Computed values

## SiMe3(NMe2) adsorbed on TiN(111), with a full layer of O in the places of the next N, adsorbed without dissociation, 1.08/nm²
rev-vdW-DF2 results
remark: an idealized termination; a bond of the surface opens
shortest interfacial N-Ti bond, adsorbate N to substrate Ti: 2.13 angstrom